DFT (PBEsol) predicts that ordered Mg0.5Zn0.5O in R-3m (+2% uniaxial strain along [0001], other dimensions held) has a lowest optical phonon at the zone centre (negative if imaginary) of 98.27 cm⁻¹, a mean electronic relative permittivity of 4.162, a long-wavelength refractive index (mean over directions) of 2.040 and a birefringence (extraordinary less ordinary index) of -0.029.

PBE+D3(BJ) predicts that Ga4TeSeS2 in P3m1 (+0.8% biaxial strain in the (0001) plane) has a lowest optical phonon at the zone centre (negative if imaginary) of 21.43 cm⁻¹.

DFT (PBEsol) predicts that HfZrO4 in Cmmm (+1.5% biaxial strain in the (001) plane) has a lowest optical phonon at the zone centre (negative if imaginary) of 110.7 cm⁻¹, a mean electronic relative permittivity of 4.914 and a long-wavelength refractive index (mean over directions) of 2.217.

MEAM (force field) predicts that B2 AlPd in Pm-3m (-0.8% uniaxial strain along [110]) has a lowest optical phonon at the zone centre (negative if imaginary) of 253.0 cm⁻¹.

AM05 predicts that CsBaI3 in Pm-3m has a lowest optical phonon at the zone centre (negative if imaginary) of -29.66 cm⁻¹.

SevenNet-0 (machine-learned potential) predicts that scandium aluminate (ScAlO3) in R3c (+3% biaxial strain in the (0001) plane, other dimensions held) has a lowest optical phonon at the zone centre (negative if imaginary) of 206.5 cm⁻¹.

PBE+D3(BJ) predicts that PAsO4 in Pnma (-1.6% biaxial strain in the (001) plane) has a lowest optical phonon at the zone centre (negative if imaginary) of 29.62 cm⁻¹.

SevenNet-0 (machine-learned potential) gives Gd2Au2GaAs in P-6m2 a lowest optical phonon at the zone centre (negative if imaginary) of -41.81 cm⁻¹.

DFT (PBEsol) gives W2MoSi6 in C222 (+0.5% biaxial strain in the (100) plane) a lowest optical phonon at the zone centre (negative if imaginary) of 154.7 cm⁻¹.

DFT (r2SCAN) predicts that YAlN2 in I41/amd (on the lattice of YScN2) has a lowest optical phonon at the zone centre (negative if imaginary) of -301.9 cm⁻¹.

DFT (PBEsol) predicts that CdAs2O6 in P-31m (+0.75% biaxial strain in the (0001) plane) has a lowest optical phonon at the zone centre (negative if imaginary) of 131.1 cm⁻¹, a mean electronic relative permittivity of 4.245, a long-wavelength refractive index (mean over directions) of 2.060 and a birefringence (extraordinary less ordinary index) of -0.172.

PET-OMat-S (machine-learned potential) gives Hf2SnNbO8 in Amm2 a lowest optical phonon at the zone centre (negative if imaginary) of -47.07 cm⁻¹.